DFT results

compound, symmetry, method, result
UCs₂F₈, No. 44, r²SCAN, volume 20.0 Å³/atom
MnAgP₂Se₆, No. 5, r2SCAN+rVV10, EFG V_zz (Ag) -1.30 ×10²¹ V/m²; EFG asymmetry parameter η at the Ag site 0.21; EFG V_zz (Mn) -1.32 ×10²¹ V/m²; EFG asymmetry parameter η at the Mn site 0.27; Mn quadrupolar coupling constant C_Q (absolute value) 10.5 MHz; highest-frequency Mn NQR line 3.12 MHz
CsBBr3, Pnnm, HSE, computed minimum direct band gap 5.41 eV; computed E_g (with SOC) 5.29 eV
PuNa₂CsI₆, No. 146, r2SCAN+rVV10, ΔE_f -1.49 eV/atom
C₂₈H₃₄N₄O₄, No. 2, r2SCAN+rVV10, hole eff. mass (22° from bc-plane normal) 2.5 m_0; m*_h (14° off [11̄1̄]) 21 m_0
Mg₁₂Sr, No. 139, r²SCAN, ΔE_f -0.03 eV/atom
Na5TiCl8, Cmmm, r2SCAN+U+rVV10 shifted to the HSE06 gap, static refractive index n(0) 1.64; high-frequency relative permittivity 2.70; index of refraction n for 589 nm light 1.67; double refraction at long wavelengths 0.027; double refraction for 589 nm light 0.032; constringence 34
Al₂SbAs, No. 122, r2SCAN+rVV10, m_e* 0.35 m_0
Al₅Na₁₇O₁₆, No. 8, r²SCAN, computed band gap E_g 3.17 eV
Mg14InSn, P4/mmm, r²SCAN, reflectance (λ = 450 nm) 85 %; reflectance (λ = 550 nm) 85 %; reflectance (λ = 633 nm) 85 %; reflectance (λ = 650 nm) 85 %
Eu₂H₃I, No. 164, r²SCAN, m_h* (ab plane) 0.16 m_0; hole mass parallel to the c-axis 7.4 m_0
IrFrO₃, No. 194, r²SCAN, mean Bader effective charge Q_B of Fr 0.93 e; mean Bader effective charge Q_B of Ir 1.89 e; mean Bader effective charge Q_B of O -0.94 e
Cu₂BiNaO₄, No. 129, r2SCAN+U, average atomic basin volume of sodium from Bader analysis 8.4 Å3; average atomic basin volume of bismuth from Bader analysis 21.7 Å3; average atomic basin volume of copper from Bader analysis 12.4 Å3; average atomic basin volume of oxygen from Bader analysis 14.1 Å3
Pd₆LaCa₅, No. 65, r²SCAN, "Drude plasma frequency 3.70 eV; RMS Fermi velocity 7.02 ×10⁵ m/s; product of resistivity and mean free path 27.2 ×10⁻¹⁶ Ω m²; min. plasma freq. 3.61 eV; ω_p,max 3.74 eV; resistivity–mean free path product along the best axis 26.8 ×10⁻¹⁶ Ω m²"
AlSr₃As₃, No. 62, HSE, computed band gap E_g 1.20 eV
Y3Ag4ScS8, R-3m, HSE, computed E_g (with SOC) 2.67 eV